Q: What does r2SCAN molecular dynamics give for the recoil ejection of O from the surface of rearranged form of bare monoclinic ZrO2(001) (kick along the outward normal to the O atom, which has 2 O-Zr bonds to the surface and is outermost, 1.07 nm² cell at 0 K, one trajectory after a recoil of 10.22 eV)?
A: The sphere-integrated magnetic moment on the O after 4.99 fs is 0.00 μB, the sphere-integrated magnetic moment on the O after 10.82 fs is 0.00 μB, the sphere-integrated magnetic moment on the O after 16.99 fs is 0.78 μB, the sphere-integrated magnetic moment on the O after 26.04 fs is 1.01 μB, the sphere-integrated magnetic moment on the O after 37.22 fs is 1.18 μB and the sphere-integrated magnetic moment on the O after 50.97 fs is 1.31 μB.

Q: What does r2SCAN molecular dynamics give for the recoil ejection of O from the surface of amorphous Al2O3 with fluorine, reconstructed (PKA: O with 3 O–Al bonds to the surface, depth from topmost atom: 1.41 Å, E_PKA = 12.66 eV, direction: outward normal, cell: 1.11 nm², temperature: 0 K, one trajectory) (remark: a learned potential made the glass)?
A: The sphere-integrated magnetic moment on the O after 58.94 fs is 1.46 μB.

Q: What does r2SCAN molecular dynamics give for the recoil ejection of O from the surface of amorphous HfO2 with fluorine, reconstructed (PKA: O with 2 O–Hf bonds to the surface, depth from topmost atom: 2.49 Å, E_PKA = 13.32 eV, direction: outward normal, cell: 1.19 nm², temperature: 0 K, one trajectory) (remark: a learned potential made the glass)?
A: The sphere-integrated magnetic moment on the O after 45.45 fs is 1.32 μB and the sphere-integrated magnetic moment on the O after 56.44 fs is 1.36 μB.